First-principles data

Crystal  Symmetry  Case  Functional  Remark  Result
aluminum nitride  -  Cr dopant on an Al site, charge +1, spin 1, about C3v symmetry, nucleus: N with 1 Cr at 1.86 Å and 3 Al at 1.93 to 1.94 Å, 1.86 Å from the atom with the most spin, mean of 3 alike  r2SCAN on HSE06 geometries  in a test radical the isotropic part was over 25% off the all-electron value  isotropic hyperfine parameter A$_{iso}$ of ¹⁴N -2.67 MHz; dipolar hyperfine coupling T of ¹⁴N (A∥ = A$_{iso}$ + 2T) -1.05 MHz
h-boron nitride  P6$_3$/mmc  Al dopant on a B site complexed with a N-on-B antisite defect, at the measured lattice, charge +1, spin 1/2, about C1 symmetry, nucleus: N with 3 N at 1.34 to 1.40 Å, part of the defect and with the most spin  PBEsol on HSE06 geometries  -  isotropic hyperfine parameter A$_{iso}$ of ¹⁴N 24.5 MHz; dipolar hyperfine coupling T of ¹⁴N (A∥ = A$_{iso}$ + 2T) 26.5 MHz; ¹⁴N nuclear quadrupole coupling constant -5.81 MHz; spin-up minus spin-down electron count in the atom's Voronoi cell 0.387 electrons
β-silicon nitride  -  C dopant on a Si site complexed with a Ge dopant on a Si site, charge -1, spin 1/2, about C1 symmetry, nucleus: N with 1 C at 1.44 Å and 2 Si at 1.75 to 1.76 Å, 1.44 Å from the atom with the most spin  HSE06  -  isotropic hyperfine parameter A$_{iso}$ of ¹⁴N -3.59 MHz; dipolar hyperfine coupling T of ¹⁴N (A∥ = A$_{iso}$ + 2T) 2.89 MHz; ¹⁴N nuclear quadrupole coupling constant -3.40 MHz; η$_Q$ 0.86; spin-up minus spin-down electron count in the atom's Voronoi cell 0.055 electrons; integrated s spin density inside the atomic PAW sphere -0.001 electrons
gallium(III) nitride  -  Be dopant on a Ga site complexed with a Zn dopant on a Ga site, charge -1, spin 1/2, about C1 symmetry, nucleus: N with 1 Be at 1.81 Å, 2 Ga at 1.95 to 1.96 Å and 1 Zn at 2.30 Å, with the most spin  HSE06  -  isotropic hyperfine parameter A$_{iso}$ of ¹⁴N 21.8 MHz; dipolar hyperfine coupling T of ¹⁴N (A∥ = A$_{iso}$ + 2T) 32.0 MHz; ¹⁴N nuclear quadrupole coupling constant 4.79 MHz; η$_Q$ 0.25; spin-up minus spin-down electron count in the atom's Voronoi cell 0.688 electrons; integrated s spin density inside the atomic PAW sphere 0.017 electrons